First-principles data

formula, space group, system, theory, remark, result, observed
β-cobalt, -, AFM ↑↑↓↓, DFT (PBEsol), -, mean nearest-neighbour distance 2.447 Å, -
Pb2SeTe3Zn2, P3m1, -, r2SCAN meta-GGA, -, ΔEf -0.44 eV per atom, -
Cd3In4, R-3m, pressurized to 1.5 GPa, DFT (PBEsol), -, density of states within about 0.2 eV of the Fermi energy 0.405 states/eV per atom, -
Hg2SeTe5Zn4, P3m1, -, PET-OMAD-S+D3(BJ) (machine-learned potential), -, elastic constant C44 15.53 GPa; Poisson's ratio (Voigt–Reuss–Hill average) 0.344; longitudinal sound velocity vl (polycrystalline) 3.332 km s⁻¹; polycrystalline transverse sound velocity 1.625 km s⁻¹; ΘD (elastic) 178.8 K, -
K2MgSe3SiTe, Cm, lattice parameters set to MgTl2SiTeSe3 values, HSE06 hybrid DFT, -, average electron effective mass 0.45 m_0, -
Al2AsB3P4, R3m, (0001) in-plane biaxial strain of -1%, DFT (PBEsol), -, E_strain 2.525 meV atom⁻¹; average in-plane stress (tensile positive) -2.604 GPa, -
CdGa4P4S, R3m, (10-10) in-plane biaxial strain of +0.75%, PET-OMAD-S (machine-learned potential), -, E_strain 1.107 meV atom⁻¹; average in-plane stress (tensile positive) 1.106 GPa, -
In3Rh, Cmcm, -, HSE06 hybrid DFT, doubtful: it includes the strain energy of another functional's geometry, ΔEf -0.42 eV per atom, -
Hf2Ti4AuSb, Pm, -, DFT (PBEsol), -, density of states within about 0.2 eV of the Fermi energy 0.743 states/eV per atom, -
Ti2Mo2Ru, I4/mmm, +2.4% uniaxial strain along [100], MACE-MPA-0 (machine-learned potential), -, atomic volume 15.7 A^3/atom, -
BaSr3O3, Imm2, -0.5% biaxial strain in the (001) plane, PBE0, -, calculated band gap 1.25 eV, -
CdZn6Se7, R3m, -0.75% biaxial strain in the (0001) plane, HSE06 hybrid DFT, -, atomic volume 23.7 A^3/atom, -
Ge2LaMnTi, I-4m2, -, MS-PBEl, doubtful: it includes the strain energy of another functional's geometry, ΔEf -0.64 eV per atom, -
InCl3, -, sheet, HSE06 hybrid DFT, -, mean nearest-neighbour distance 2.534 Å; distance between the outermost atomic planes 2.882 Å; lattice parameter a 6.511 Å; mean Cl-site bond distance (CN = 2) 2.534 Å, -
Br12OsS2, C2/m, pressurized to 1.5 GPa, r²SCAN+rVV10, -, maximum spin magnetic moment on a single atom 1.273 Bohr magnetons, -
C2H6Cl5SeTa, Cmc2_1, -, DFT-LDA, doubtful, average electron effective mass 4.52 m_0, -
Pd2Ru3Sc6, Immm, -, r2SCAN meta-GGA, -, atomic volume 18.0 A^3/atom, -
CdI2-type silicon disulfide, P-3m1, -, r²SCAN+D3(BJ), -, crystallographic density Dx 2.828 g/cm³; mean nearest-neighbour distance 2.299 Å; lattice parameter a 3.272 Å; unit cell dimension c 5.839 Å; d_min(Si–any atom) 2.299 Å, "SiS2 (Ibam): density = 2020 kg/m³, or 2.02 g/cm³ (298 K)"
CoMo5, C2/m, -, HSE12s, -, density of states within about 0.2 eV of the Fermi energy 0.578 states/eV per atom, -
AuPt5, C2/m, pressurized to 16 GPa, r2SCAN meta-GGA, -, lattice parameter a 9.158 Å; lattice constant b 2.739 Å; unit cell dimension c 7.815 Å; crystallographic density Dx 21.94 g/cm³; mean nearest-neighbour distance 2.734 Å; mean Au-site bond distance (CN = 12) 2.767 Å, -
AuSr4Zn3, Pmm2, (001) in-plane biaxial strain of -3%, AM05, -, density of states within about 0.2 eV of the Fermi energy 0.742 states/eV per atom, -
CdS2Te2Zn3, R3m, -, Stillinger-Weber (force field), without LO-TO splitting, highest Γ-point phonon frequency 435 cm^-1, -
BaSbH, P1, -, DFT (PBEsol), -, atomic volume 27.7 A^3/atom, -
CuLi7, C2/m, -, r2SCAN meta-GGA, -, density of states within about 0.2 eV of the Fermi energy 0.395 states/eV per atom; structural energy difference relative to the Cmmm form 1.18 meV atom⁻¹, -